DFT results

[r2SCAN+rVV10] hydroxylated α-cristobalite SiO₂(101) (single silanols, 4.9 OH/nm²), reaction O-H* + Pd(acac)2 → O-Pd(acac)* + Hacac (first ligand exchange), periodic cell with a 1.63 nm² cross section: change in zero-point energy from the adsorbed initial state to the transition state = -0.04 eV, zero-point energy correction to the transition-state energy relative to the separated reactants = -0.03 eV, vibrational zero-point contribution to the adsorption energy ΔE_ads in the pre-reaction complex = 0.01 eV, change in zero-point energy from isolated reactants to isolated products = -0.01 eV